1. LaPtAuSn2 (space group P21/m): r2SCAN mean interband ε″ (800–2500 nm) 21
2. NaIrAs (space group P4/nmm): r2SCAN mean interband ε″ (800–2500 nm) 8.1
3. W6Mo2Cr (space group Fmmm): r2SCAN mean interband ε″ (800–2500 nm) 26
4. Sn3P4 (space group C2/m): r2SCAN mean interband ε″ (800–2500 nm) 16
5. Sr2AlSi3 (space group Imm2): r2SCAN mean interband ε″ (800–2500 nm) 21
6. Y2PdPt9 (space group P4/mmm): r2SCAN mean interband ε″ (800–2500 nm) 48
7. CrIr (space group Cmmm): r2SCAN mean interband ε″ (800–2500 nm) 41
8. HfFe2Si2 (space group I4/mmm): r2SCAN mean interband ε″ (800–2500 nm) 38
9. Nb2Ru3Ir3 (space group Pmmm): r2SCAN mean interband ε″ (800–2500 nm) 40
10. Nb2V2C3 (space group C2/m): r2SCAN mean interband ε″ (800–2500 nm) 32
11. CaPdAu6 (space group P4/mmm): r2SCAN mean interband ε″ (800–2500 nm) 32
12. Ta2SnB (space group P63/mmc): r2SCAN mean interband ε″ (800–2500 nm) 26
13. La3ZnGa3Ge2 (space group P-62m): r2SCAN mean interband ε″ (800–2500 nm) 45
14. YZn12 (space group I4/mmm): r2SCAN mean interband ε″ (800–2500 nm) 42
15. Y5Ni2Te (space group I4/mcm): r2SCAN mean interband ε″ (800–2500 nm) 36
16. Sc3Rh2Si3 (space group Cmcm): r2SCAN mean interband ε″ (800–2500 nm) 29